Calculated properties

| crystal | case | theory | remark | σ$_{peak}$ (O K-edge absorption, 1st of 3 peaks) [Mb] | maximum cross-section σ$_{max}$ of O K-edge absorption peak 2 of 3 [Mb] | O K-edge NEXAFS cross section at the 3rd of 3 maxima [Mb] |
|---|---|---|---|---|---|---|
| amorphous form of InGaZnO$_4$ | O atom (neighbours Ga at 1.81 Å (which has 4 O), Zn at 1.96 Å (4 O), Zn at 1.96 Å (4 O); 2.81 Å from the defect) at an O vacancy (charge 0; the missing O was bonded to 1 In, 1 Ga and 2 Zn; nearest metals In at 1.7 Å, Ga at 1.7 Å, Zn at 2.4 Å, Zn at 2.8 Å and In at 3.6 Å), spectrum broadened by 1 eV, photon energies calibrated using the experimental ZnO peak | r²SCAN with half a core hole | not checked against measurements; a learned potential made the glass | 0.94 | 0.96 | 0.57 |